When CH$_{3}$C(CH$_{3}$)CH$_{3}$* → CH$_{3}$C(CH$_{2}$)CH$_{3}$* + H* on Ru/Si-terminated RuSi(110) with the CsCl structure is calculated with rev-vdW-DF2 (remark: this method missed its lab check), the activation energy from the adsorbed reactant is 0.50 eV.
When CaSn$_{3}$ (Pm$\bar{3}$m) (DFT-r2SCAN optimised crystal structure) is calculated with PBEsol (remark: the lattice has imaginary phonons at 295 K in one or more functionals), the specific Sharvin conductance, (001) plane is 0.346 ×10¹⁵ S/m², the specific Sharvin conductance, (110) plane is 0.360 ×10¹⁵ S/m² and the specific Sharvin conductance, (111) plane is 0.361 ×10¹⁵ S/m².
When the reaction SiHI3* → SiI3* + H* on Ni/Si-terminated NiSi(111) is calculated with r2SCAN+rVV10//rev-vdW-DF2 (remark: the same calculation in rev-vdW-DF2 missed its lab check; further bonds break past the saddle), the activation energy from the adsorbed reactant is 0.09 eV and the apparent activation barrier, referenced to the gas-phase reactant is -0.73 eV.
We ran HSE06 + Boltzmann transport with a constant mean free path on NiCuSb$_{2}$ (P$\bar{3}$m1) (DFT-r2SCAN optimised crystal structure) (remark: the same calculation in r2SCAN missed its lab check; the mean Hall coefficient's sign depends on the scattering that is assumed) and found that its 295 K ordinary Hall coeff. (low field, B along a, − for electrons, + for holes) is 1.20 ×10⁻¹⁰ m³/C, its ordinary part of the weak-field Hall coefficient at 295 K for H//c (R$_{H}$ < 0 if electron-like) is 1.53 ×10⁻¹⁰ m³/C and its orientation-averaged normal Hall coefficient at 295 K (low field, negative for n-type conduction) is 1.31 ×10⁻¹⁰ m³/C.
When gaseous ZrF(OH) (name: fluoro(hydroxo)zirconium) is calculated with r2SCAN-D4//ωB97X-D3(BJ) (remark: not checked against measurements; a ground state's spin is unsure; not a one-electron transition, so may not be a spectrum's first strong band), the ionization energy without geometry relaxation is 6.96 eV.
We ran r2SCAN-D4//PBE0-D3(BJ) on the gas-phase reaction Ta(NtBu)(OEt)3 → Ta(NtBu)(OEt)2 + OEt (remark: not checked against measurements) and found that its DH_298 (bond dissociation enthalpy) is 453.4 kJ/mol.
We ran r2SCAN+rVV10 on benzotriazole adsorbed on amorphous SiO2 with 4.1 OH per nm² (coverage 0.69 per nm², intact) (remark: one small patch, and a learned potential made the glass; the surface is metastable, as it has a lower form) and found that its min. d(H···N), H-bond with surface O-H as the donor is 1.69 angstrom and its largest-magnitude change in N-N bond length on adsorption (signed) is -0.019 angstrom.
We ran PW6B95-D3(BJ)//ωB97X-D3(BJ) on the gas-phase abstraction Ru(C2H5)Cp(CO)2 + H → Ru(C2H4)Cp(CO)2 + H2 (remark: the same calculation in ωB97M-V missed its lab check on activation energies) and found that its H(TS) − H(separated reactants) at 298 K on the doublet (S = 1/2) surface is 10.5 kJ/mol.
We ran DD-r2SCAN on the vacancy paired with an interstitial fluorine atom in Ge (total magnetization (μB): 1 for q = 0, 2 for q = -1) (remark: the spin is unsure; such values missed their lab check) and found that its relaxation energy in charge state 0, from the equilibrium geometry of charge state -1 is 0.07 eV, its S$_{HR}$ in charge state 0, from the geometry of charge state -1 is 7.1, its effective phonon energy at charge 0, 0/-1 configuration coordinate is 9 meV, its relaxation energy in charge state -1, from the equilibrium geometry of charge state 0 is 0.09 eV, its S$_{HR}$ in charge state -1, from the geometry of charge state 0 is 8.8 and its effective phonon energy at charge -1, 0/-1 configuration coordinate is 10 meV.
When Mo at a Σ = 7 (0001) twist boundary in hcp Ru (Ru-site substitution, d = 1.1 Å from the GB plane, GB area per solute 1.33 nm²) is calculated with r²SCAN (remark: this method missed its lab check), the impurity segregation energy with respect to the substitutional position in bulk Ru (negative = attractive) is -0.14 eV.
We ran optB88-vdW//rev-vdW-DF2 on the reaction Mo(HI)NI2* → MoNI2* + HI* on Mo/N-terminated β-Mo2N(001) (remark: this method puts whole depositions too far uphill) and found that its ΔE$_{rxn}$ (species adsorbed separately) is -0.23 eV.
When the reaction O-H* + Ru(EtCp)2 → O-Ru(EtCp)* + EtCpH (Ru(EtCp)2 = bis(ethylcyclopentadienyl)ruthenium) at a full inhibitor layer of (dimethylamino)trimethylsilane (bound by SiMe3(NMe2) + H* → SiC3H9* + C2H7N; 2.5 per nm²), less one molecule per cell, on disordered RuO2 layer on Ru(0001), with 3.8 OH per nm² (a model of ruthenium's native oxide) (1.57 nm² cell, gas at 10 Pa) is calculated with transition-state theory on rev-vdW-DF2//r2SCAN+rVV10 (remark: not checked against measurements; an unconfirmed saddle; its electronic state is in doubt; one patch of a glass that a learned potential made; the separated products may be too high; with estimated vibrations), the log10 of the net rate per site in s⁻¹ at 150 °C, ignoring competing reactions is -22.5, the log10 of the net rate per site in s⁻¹ at 250 °C, ignoring competing reactions is -18.6 and the log10 of the net rate per site in s⁻¹ at 350 °C, ignoring competing reactions is -15.9.